DFT results

| crystal | system | theory | length of the newly formed Hf-Si bond in the product [angstrom] |
|---|---|---|---|
| dimerized Si(100)-(2×1), θ(H) = 1 ML, one H on every dimer atom | reaction Si-H* + HfCl4 → Si-HfCl3* + HCl (ligand exchange on a hydrogen-ended surface), 1.18 nm² cell | r²SCAN+rVV10 | 2.65 |